DFT (PBEsol) gives Ba2Au6Tl3In3 (space group Pm) (remark: doubtful: the differences between the cells may be largely numerical noise or rounding) a G_VRH of 22.79 GPa and a VRH Young's modulus of 61.18 GPa.
r2SCAN+SOC gives the tetragonal IrPt8(001) surface (space group I4/mmm) (thickness t = 3.9 Å) a density of states within about 0.2 eV of the Fermi energy of 1.344 states/eV per atom.